Q: What does HSE06 on r2SCAN geometries give for a Ga atom (with a share of the trapped electrons; neighbours O at 1.80 and 1.89 Å; nearest metal Ga at 2.46 Å; 3.21 Å from the defect) at interstitial H (charge -1; as a hydroxyl; nearest metals Zn at 2.4 Å, Ga at 2.5 Å, In at 2.5 Å, In at 2.8 Å and Ga at 3.2 Å) in low-density a-InGaZnO4 (ρ = 5.53 g/cm³) (remark: such values missed their lab check; a learned potential made the glass; metals trap two of the electrons, and in HSE06 such forms are almost never as stable as charge +1; includes a lasting rearrangement of the glass)?
A: The ⁷¹Ga C_Q is 60.4 MHz and the quadrupolar asymmetry is 0.82.